Computed values

* β-Co(001) slab, 8.7-Å-thick slab: PBEsol magnetic moment 1.71 μB per atom
* thortveitite-type Mn2P2O7 [#12]: HSE03 magnetic moment 0.91 μB per atom
* hexagonal MnIrGe2 (manganese iridium germanide) [#191]: r2SCAN magnetic moment 0.50 μB per atom
* intermetallic Ru2Al3, (001) film, around 14 angstroms thick, outermost aluminum swapped out for cobalt: PBE magnetic moment 0.50 μB per atom